First-principles data

| compound | symmetry | method | G [GPa] | Young modulus [GPa] | experiment |
|---|---|---|---|---|---|
| Tl₂MgSnSe₄ | I-42m, tetragonal | r²SCAN+rVV10 | 16 | 41 | - |
| Ti3GeC2 | P63/mmc | r2SCAN | 139 | 334 | shear modulus = 145 GPa (polycrystal, 298 K, resonant ultrasound spectroscopy), Young's modulus = 343 GPa (312 MAX phase) |
| Sc₅Sb₄Se | R-3m, rhombohedral | r2SCAN | 44 | 109 | - |
| Pu₂BeSi₃ | Fmmm, orthorhombic | r2SCAN | 81 | 189 | - |
| Cd₂ZnS₃ | Imm2, orthorhombic | r2SCAN | 22 | 59 | - |
| GaNb₃O₉ | C2/c, monoclinic | r2SCAN | 17 | 40 | - |
| Lu₂Ir | Pnma, orthorhombic | r²SCAN+rVV10 | 17 | 48 | - |
| cubic ZrOS | - | r2SCAN | 58 | 154 | - |
| LaIrO₃ | Pnma, orthorhombic | r2SCAN | 55 | 150 | - |
| Y₄Sb₃Se | Cmmm, orthorhombic | r²SCAN+rVV10 | 44 | 109 | - |
| SrScPt | P4/nmm | r2SCAN | 13 | 36 | - |
| Ca₃Ni₄Ge₄ | Immm, orthorhombic | r2SCAN | 39 | 103 | - |